Calculated properties

| Compound | Space group | Case | Functional | Remark | Result |
|---|---|---|---|---|---|
| C | Fd-3m | Cu on C's site, neutral, 3 unpaired electrons | PBEsol | from a small supercell, whose images affect the defect strongly | distance between Cu and its 4 nearest C neighbours 1.78 angstrom; k_stretch(Cu–C) for the 4 nearest C atoms 20.1 eV/Å² |
| 4H-SiC | - | Cu_i, 4H polytype, charge +1 | r2SCAN | - | distance between Cu and its 4 nearest C neighbours 1.96 angstrom; k_stretch(Cu–C) for the 4 nearest C atoms 9.8 eV/Å²; distance between Cu and its 6 nearest Si neighbours 2.30 angstrom; k_stretch(Cu–Si) for the 6 nearest Si atoms 5.6 eV/Å² |